Simulation summary

[DFT (r2SCAN)] VFeP [Pnma]: formation energy = -0.71 eV per atom
[SevenNet-0 (machine-learned potential)] BaYF5 [C2/c], Cd incorporated on the Y sublattice (CdY), 1 of 4 replaced: substitution energy = 9.62 eV
[DFT (PBEsol)] CoNi2Cu5 [Pm], neutral Ni-on-Co antisite, 32-atom cell, from the pure elements: formation energy = -0.25 eV
[DFT (r2SCAN)] TiAg2Cu3Al4 [Cm], Cd incorporated on the Ag sublattice (CdAg) (13-fold site), 1 of 6 replaced: lattice constant a = 13.04 Å, lattice constant b = 4.167 Å, lattice constant c = 6.444 Å, mean distance from the doped site to its 13 nearest neighbours = 2.887 Å, change in volume per atom = 1.037 %
[DFT (PBEsol)] Ca2Rh3CuSb4 [C222], Na incorporated on the Ca sublattice (NaCa), 1 of 6 replaced: density of states within about 0.4 eV of the Fermi level = 0.550 states/eV per atom
[BLYP] Ti2Nb3N5(010) slab [C2/m], 4.3 Å slab: work function = 2.34 eV
[DFT (r2SCAN)] Y2V2O7(110) slab [C2/m], 5.3 Å slab: ionization energy = 3.46 eV
[HISS] Ti4InBiN2 [P-6m2], P incorporated on the N sublattice (PN), 1 of 8 replaced: density of states within about 0.4 eV of the Fermi level = 0.430 states/eV per atom
[DFT (r2SCAN)] La2PdSi3 [P6/mmm], neutral Pd vacancy, 24-atom cell: density of states within about 0.4 eV of the Fermi level = 0.436 states/eV per atom
[MS-PBEl] YAg2In [Fm-3m] (remark: doubtful: it includes the strain energy of another functional's geometry): formation energy = -0.45 eV per atom
[hybrid DFT (HSE06)] VNi2Ru2Si3 [P-4m2]: density of states within about 0.4 eV of the Fermi level = 0.398 states/eV per atom
[SevenNet-0 (machine-learned potential)] KRbLiHgF6 [F-43m] (remark: doubtful: the cell and its end members may not have kept one structure): energy of mixing from Rb2LiHgF6 and K2LiHgF6 in the Fm-3m structure = 1.755 meV/atom